Computed values

Within HSE06 ΔSCF on r2SCAN geometries, a Ga atom (neighbours O at 1.93, 1.97, 1.98 and 2.00 Å; H at 1.62 Å; nearest metal Ga at 2.99 Å; 1.62 Å from the defect) at an O vacancy holding one H (charge -1; as H on metal; the missing O was bonded to 3 Ga; nearest metals Ga at 1.6 Å, In at 1.8 Å, Ga at 2.1 Å, Ga at 3.1 Å and Ga at 3.4 Å) in amorphous InGaO_x (In/Ga = 1/5) (remark: not checked against measurements; a learned potential made the glass; metals trap two of the electrons, and in HSE06 such forms are almost never as stable as charge +1; without the cell's charged background, about 0.2 eV higher per unit of positive charge) is found to have a gallium 2p core-level binding energy minus its mean value in the film without defects of 0.13 eV.
A Ga atom (neighbours O at 1.85, 1.86 and 1.88 Å; H at 1.59 Å; nearest metal Ga at 3.03 Å; 1.59 Å from the defect) at an O vacancy holding one H (charge -1; as H on metal; the missing O was bonded to 3 Ga; nearest metals Ga at 1.3 Å, Ga at 1.8 Å, Ga at 2.5 Å, Ga at 3.0 Å and Ga at 3.1 Å) in amorphous form of Ga2O3 was studied in HSE06 ΔSCF on r2SCAN geometries (remark: not checked against measurements; a learned potential made the glass; metals trap two of the electrons, and in HSE06 such forms are almost never as stable as charge +1; without the cell's charged background, about 0.2 eV higher per unit of positive charge), where its gallium 2p core-level binding energy minus its mean value in the film without defects equals 0.18 eV.
Within LAK ΔSCF on r2SCAN geometries, a metal with a share of the trapped electrons at an O vacancy holding one H (charge -1; with two electrons trapped on metals) in amorphous In-Ga-Zn-O (In:Ga:Zn = 2:3:1) (remark: not checked against measurements; a learned potential made the glass; without the cell's charged background, about 0.2 eV higher per unit of positive charge; most sites may ionize in a larger cell; most sites are probably less stable than at charge +1) is found to have an average Ga 2p binding energy shift for 5 sites occupied by Ga, with respect to the Ga average in the defect-free film of -0.83 eV, a Ga 2p BE shift vs. the defect-free film's Ga mean (lowest of 5 Ga sites) of -1.01 eV and a Ga 2p chemical shift with respect to the average Ga 2p binding energy in the defect-free film, highest of 5 sites where that atom is gallium of -0.53 eV.
Within r2SCAN ΔSCF on HSE06 geometries, a Ga atom (bonded to 5 O at 1.89 to 2.03 Å; 2.1 Å from the defect's centre; 2.5 Å into the amorphous InGa3Zn2O8 from the interface) at an O vacancy (charge 0; 2.5 Å into the amorphous InGa3Zn2O8 from the interface) in a stack of amorphous HfO2/amorphous InGa3Zn2O8 heterostructure (remark: atoms' shifts narrowly missed their lab check; one small model of the interface) is found to have a Ga 2p chemical shift relative to the same atom in the absence of the defect of 0.22 eV.
A gallium self-interstitial (Ga_i) in gallium mononitride (charge +3, atom: Ga with 6 N at 1.95 to 2.49 Å and 6 Ga at 2.41 to 2.58 Å, part of the defect) was studied in PBEsol ΔSCF on r2SCAN geometries (remark: such values missed their lab check, which had only other elements), where its Ga 2p binding energy shift with respect to the pristine bulk equals 2.69 eV.
Within LAK ΔSCF on r2SCAN geometries, a Ga atom (neighbours O at 1.88, 1.94, 2.02 and 2.05 Å; H at 1.59 Å; nearest metal Ga at 3.02 Å; 1.59 Å from the defect) at an O vacancy holding one H (charge -1; as H on metal; the missing O was bonded to 2 In and 2 Ga; nearest metals Ga at 1.8 Å, Ga at 2.3 Å, In at 2.5 Å, Zn at 3.4 Å and In at 3.5 Å) in a-InGaZnO4 model prepared by cooling at 270 K/ps (remark: not checked against measurements; a learned potential made the glass; the structure isn't a minimum in HSE06; it may ionize in a larger cell; metals trap two of the electrons, and in HSE06 such forms are almost never as stable as charge +1; includes a lasting rearrangement of the glass; without the cell's charged background, about 0.2 eV higher per unit of positive charge) is found to have a gallium 2p core-level binding energy minus its mean value in the film without defects of -0.13 eV.
A Ga atom (with a share of the trapped electrons; neighbours O at 1.89, 1.90 and 1.96 Å; nearest metal In at 2.87 Å; 1.43 Å from the defect) at an O vacancy (charge 0; the missing O was bonded to 1 In, 1 Ga and 1 Zn; nearest metals Ga at 1.4 Å, In at 1.8 Å, Zn at 2.0 Å, In at 3.6 Å and In at 3.8 Å) in amorphous In-Ga-Zn-O (In:Ga:Zn = 2:1:1) was studied in r2SCAN ΔSCF (remark: not checked against measurements; a learned potential made the glass), where its gallium 2p core-level binding energy minus its mean value in the film without defects equals -0.53 eV.
A Ga atom (with a share of the trapped electrons; neighbours O at 1.91, 1.98, 2.05 and 2.27 Å; nearest metal Ga at 2.56 Å; 1.57 Å from the defect) at an O vacancy (charge 0; the missing O was bonded to 2 Ga and 1 Zn; nearest metals Ga at 1.6 Å, Ga at 1.6 Å, Zn at 2.9 Å, Zn at 3.4 Å and Zn at 3.4 Å) in amorphous GaZnO_x (Ga/Zn = 1/2) was studied in HSE06 ΔSCF on r2SCAN geometries (remark: not checked against measurements; a learned potential made the glass; includes a lasting rearrangement of the glass), where its gallium 2p core-level binding energy minus its mean value in the film without defects equals 0.05 eV.
A Ga atom (neighbours O at 1.80, 1.83, 1.85 and 1.86 Å; nearest metal Zn at 2.89 Å) in amorphous GaZnO_x (Ga/Zn = 1/1) (defect-free, melt-quenched sample 1) was studied in HSE06 ΔSCF on r2SCAN geometries (remark: not checked against measurements; a learned potential made the glass), where its gallium 2p core-level binding energy minus its mean value in the film without defects equals -0.40 eV.
Within LAK ΔSCF on r2SCAN geometries, a Ga atom (neighbours O at 1.81, 1.83 and 1.84 Å; H at 1.68 Å; nearest metal Ga at 2.86 Å; 1.68 Å from the defect) at an O vacancy holding two H (charge +2; as one H on metal and a hydroxyl; the missing O was bonded to 2 Ga and 1 Zn; nearest metals Ga at 1.9 Å, Ga at 2.0 Å, Zn at 2.9 Å, Ga at 3.3 Å and Ga at 3.3 Å) in amorphous In-Ga-Zn-O (In:Ga:Zn = 1:3:2) (remark: not checked against measurements; a learned potential made the glass; without the cell's charged background, about 0.2 eV higher per unit of positive charge) is found to have a gallium 2p core-level binding energy minus its mean value in the film without defects of 0.77 eV.
A vacancy of P in zinc-blende GaP (F-43m) (charge +1, atom: Ga with 3 P at 2.38 to 2.44 Å, 2.1 Å from the defect) was studied in r2SCAN ΔSCF (remark: such values missed their lab check, which had only other elements), where its Ga 2p binding energy shift with respect to the pristine bulk equals 0.05 eV, its initial-state term of ΔEB(Ga 2p) (defective minus perfect crystal) equals 0.27 eV and its screening contribution to the Ga 2p binding-energy shift with respect to the pristine crystal equals -0.22 eV.
A Ga atom (neighbours O at 1.82, 1.83 and 1.83 Å; H at 1.54 Å; nearest metal Ga at 2.87 Å; 1.54 Å from the defect) at an O vacancy holding two H (charge 0; as two H on metals; the missing O was bonded to 1 In and 2 Ga; nearest metals Ga at 1.9 Å, Ga at 2.0 Å, In at 2.3 Å, In at 3.2 Å and Ga at 3.2 Å) in amorphous InGaO_x (In/Ga = 3/1) was studied in r2SCAN ΔSCF (remark: not checked against measurements; a learned potential made the glass), where its gallium 2p core-level binding energy minus its mean value in the film without defects equals 0.17 eV.
Within HSE06 ΔSCF on r2SCAN geometries, a Ga atom (neighbours O at 1.81, 1.83, 1.83 and 1.87 Å; nearest metal Ga at 2.89 Å) in amorphous In-Ga-Zn-O (In:Ga:Zn = 1:4:1) (defect-free, melt-quenched sample 1) (remark: not checked against measurements; a learned potential made the glass) is found to have a gallium 2p core-level binding energy minus its mean value in the film without defects of -0.01 eV.
Within LAK ΔSCF on r2SCAN geometries, a Ga atom (with a share of the trapped electrons; neighbours O at 1.83, 1.90 and 1.95 Å; nearest metal Zn at 2.44 Å; 2.75 Å from the defect) at an O vacancy holding one H (charge -1; as H on metal; the missing O was bonded to 2 Ga and 1 Zn; nearest metals Ga at 1.8 Å, Zn at 1.9 Å, Ga at 2.7 Å, Ga at 3.1 Å and Ga at 3.4 Å) in amorphous In-Ga-Zn oxide (In:Ga:Zn = 1:1:4) (remark: not checked against measurements; a learned potential made the glass; it may ionize in a larger cell; metals trap two of the electrons, and in HSE06 such forms are almost never as stable as charge +1; without the cell's charged background, about 0.2 eV higher per unit of positive charge) is found to have a gallium 2p core-level binding energy minus its mean value in the film without defects of -1.09 eV.
A Ga atom (bonded to 1 H at 1.74 Å and 4 N at 1.97 to 2.08 Å; bonded to the added H; 1.2 Å into the GaN from the interface at the N face (000-1) of GaN) at interstitial H (charge -1; 2.0 Å into the GaN from the interface at the N face (000-1) of GaN) in a stack of SiO2 on the polar faces of GaN was studied in PBEsol ΔSCF on HSE06 geometries (remark: atoms' shifts narrowly missed their lab check; one small model of the interface), where its Ga 2p chemical shift relative to the same atom in the absence of the defect equals -0.80 eV, its initial-state contribution to the Ga 2p core-level shift relative to the same atom without the defect equals -0.77 eV and its Ga 2p chemical shift due to final-state effects, relative to the same atom in the defect-free system equals -0.03 eV.
A Ga atom (bonded to 4 O at 1.82 to 1.92 Å; 7.0 Å into the amorphous InGaZn4O7 from the interface) in a stack of amorphous HfO2/amorphous InGaZn4O7 heterostructure was studied in r2SCAN ΔSCF on HSE06 geometries (remark: atoms' shifts narrowly missed their lab check; one small model of the interface), where its Ga 2p binding energy shift relative to the average inside the amorphous InGaZn4O7 equals -0.06 eV.
Within r2SCAN ΔSCF, the metal atom (of those within 4 Å) whose 1s level changes most at interstitial H (charge +1) in amorphous In-Ga oxide (In:Ga = 1:1) (remark: not checked against measurements; a learned potential made the glass; without the cell's charged background, about 0.2 eV higher per unit of positive charge; some sites include a lasting rearrangement of the glass) is found to have an average Ga 2p binding energy shift for 6 sites occupied by Ga, with respect to the Ga average in the defect-free film of 0.25 eV, a Ga 2p BE shift vs. the defect-free film's Ga mean (lowest of 6 Ga sites) of -0.19 eV, a Ga 2p chemical shift with respect to the average Ga 2p binding energy in the defect-free film, highest of 6 sites where that atom is gallium of 0.58 eV, an average In 3d binding energy shift for 10 sites occupied by In, with respect to the In average in the defect-free film of 0.39 eV, an In 3d BE shift vs. the defect-free film's In mean (lowest of 10 In sites) of 0.00 eV and an In 3d chemical shift with respect to the average In 3d binding energy in the defect-free film, highest of 10 sites where that atom is indium of 0.73 eV.
Within LAK ΔSCF on r2SCAN geometries, a Ga atom (neighbours O at 1.83, 1.84, 1.86 and 1.92 Å; nearest metal Zn at 2.95 Å; 2.43 Å from the defect) at interstitial H (charge +1; as a hydroxyl; nearest metals Ga at 2.4 Å, Zn at 2.5 Å, Ga at 2.7 Å, Ga at 2.8 Å and Zn at 2.8 Å) in amorphous GaZnO_x (Ga/Zn = 2/1) (remark: not checked against measurements; a learned potential made the glass; without the cell's charged background, about 0.2 eV higher per unit of positive charge) is found to have a gallium 2p core-level binding energy minus its mean value in the film without defects of 0.66 eV.
An arsenic-for-silicon substitution next to a gallium-for-silicon substitution (As_Si–Ga_Si) in alpha-quartz silicon(IV) oxide (charge 0, atom: Ga with 4 O at 1.79 to 1.89 Å, part of the defect) was studied in PBEsol ΔSCF on r2SCAN geometries (remark: such values missed their lab check, which had only other elements), where its Ga 2p core-level shift with respect to Ga_Si in the -1 charge state equals 1.25 eV.
Within HSE06 ΔSCF, a Ga atom (bonded to 4 O at 1.83 to 1.85 Å; 5.4 Å into the β-Ga2O3 from the interface) in a stack of amorphous SiO2 on β-Ga2O3(010) (remark: atoms' shifts narrowly missed their lab check; one small model of the interface) is found to have a Ga 2p photoemission peak shift on the binding-energy scale, measured from the mean position inside the β-Ga2O3 of 0.01 eV.
Within r2SCAN ΔSCF, a Ga atom (neighbours O at 1.80, 1.85 and 1.86 Å; H at 1.58 Å; nearest metal Zn at 2.98 Å; 1.58 Å from the defect) at an O vacancy holding one H (charge -1; as H on metal; the missing O was bonded to 3 Ga; nearest metals Ga at 1.4 Å, Zn at 2.0 Å, Ga at 2.3 Å, Zn at 3.0 Å and Ga at 3.2 Å) in amorphous In-Ga-Zn-O (In:Ga:Zn = 1:2:1) (remark: not checked against measurements; a learned potential made the glass; metals trap two of the electrons, and in HSE06 such forms are almost never as stable as charge +1; without the cell's charged background, about 0.2 eV higher per unit of positive charge) is found to have a gallium 2p core-level binding energy minus its mean value in the film without defects of -0.21 eV.
The nearest metal to an H on metal at an O vacancy holding two H (charge 0) in amorphous In-Ga-Zn-O (In:Ga:Zn = 1:3:6) was studied in LAK ΔSCF on r2SCAN geometries (remark: not checked against measurements; a learned potential made the glass; some sites include a lasting rearrangement of the glass), where its average Ga 2p binding energy shift for 4 sites occupied by Ga, with respect to the Ga average in the defect-free film equals 0.10 eV, its Ga 2p BE shift vs. the defect-free film's Ga mean (lowest of 4 Ga sites) equals -0.25 eV, its Ga 2p chemical shift with respect to the average Ga 2p binding energy in the defect-free film, highest of 4 sites where that atom is gallium equals 0.55 eV and its Ga 2p ΔBE spread (1σ over the 4 selected sites that are Ga) equals 0.33 eV.
Within HSE06 ΔSCF on r2SCAN geometries, interstitial O in zinc-blende GaAs (F-43m) (charge -2, atom: Ga with 1 O at 2.06 Å and 4 As at 2.45 to 2.70 Å, 2.1 Å from the defect) (remark: such values missed their lab check, which had only other elements; one k-point can split like atoms by about 0.3 eV) is found to have a Ga 2p binding energy shift with respect to the pristine bulk of -0.78 eV.
A Ga atom (bonded to 4 O at 1.86 to 1.93 Å and 1 F at 1.91 Å; bonded to the added F; 0.8 Å into the amorphous InGaZnO4 from the interface) at an O vacancy with added F (charge +1; 2.3 Å into the amorphous InGaZnO4 from the interface) in a stack of amorphous Al2O3/amorphous InGaZnO4 heterostructure was studied in r2SCAN ΔSCF on HSE06 geometries (remark: atoms' shifts narrowly missed their lab check; one small model of the interface), where its gallium 2p binding energy minus its average over the interior of the amorphous InGaZnO4 lacking the defect equals 0.50 eV.
A Ga atom (neighbours O at 1.82, 1.83 and 1.86 Å; H at 1.62 Å; nearest metal Zn at 3.09 Å; 1.39 Å from the defect) at an O vacancy holding two H (charge +2; as one H on metal and a hydroxyl; the missing O was bonded to 2 Ga and 1 Zn; nearest metals Ga at 1.4 Å, Zn at 1.9 Å, Ga at 2.3 Å, Zn at 3.6 Å and Zn at 3.6 Å) in amorphous GaZnO_x (Ga/Zn = 1/5) was studied in HSE06 ΔSCF on r2SCAN geometries (remark: not checked against measurements; a learned potential made the glass; includes a lasting rearrangement of the glass; without the cell's charged background, about 0.2 eV higher per unit of positive charge), where its gallium 2p core-level binding energy minus its mean value in the film without defects equals 0.27 eV.
Within r2SCAN ΔSCF on HSE06 geometries, a Ga atom (bonded to 4 As at 2.44 to 2.48 Å; 6.2 Å into the GaAs from the interface) in a stack of HfO2 on the Ga-terminated GaAs(001) surface (remark: atoms' shifts narrowly missed their lab check; one small model of the interface) is found to have a gallium 2p binding energy minus its average over the interior of the GaAs of 0.01 eV.
A Ga atom (with a share of the trapped electrons; neighbours O at 1.85, 1.89 and 1.92 Å; nearest metal In at 2.69 Å; 1.4 Å from the defect) at an O vacancy (charge 0; the missing O was bonded to 3 In and 1 Ga; nearest metals Ga at 1.4 Å, In at 1.8 Å, In at 2.3 Å, In at 2.9 Å and Ga at 3.7 Å) in amorphous In-Ga-Zn-O (In:Ga:Zn = 3:2:1) was studied in HSE06 ΔSCF on r2SCAN geometries (remark: not checked against measurements; a learned potential made the glass; the structure isn't a minimum in HSE06), where its gallium 2p core-level binding energy minus its mean value in the film without defects equals -0.54 eV.